DFT results

## a-InGaZnO (In:Ga:Zn = 1:3:2), Zn atom (bonded to 5 O; 3.39 Å from the defect) at an O vacancy (charge 0; the missing O was bonded to 1 In and 3 Ga; nearest metals Ga at 1.4 Å, Ga at 1.5 Å, Ga at 2.4 Å, In at 2.4 Å and Ga at 3.2 Å)
r2SCAN meta-GGA results
remark: not checked against measurements; a learned potential made the glass; with the core hole its sign may differ
initial-state Zn 1s core-level binding energy shift relative to the Zn average in the defect-free film: 0.16 eV
initial-state ΔBE(Zn 1s) vs. the same atom without the defect: 0.01 eV

## amorphous HfO2 with 6.7 OH per 100 Å² of surface, reaction C5H7O2* + H2O → Hacac + OH* at a full inhibitor layer of acetylacetone (enol) (bound by Hacac + OH* → C5H7O2* + H2O; 3.3 per nm²), 1.19 nm² of surface per supercell
HSE06-D3(BJ)//r²SCAN+rVV10 results
remark: r2SCAN+rVV10 missed its lab check on layers' densities and losses; one patch of a glass that a learned potential made
ΔE, separated reactants → separated products: 0.80 eV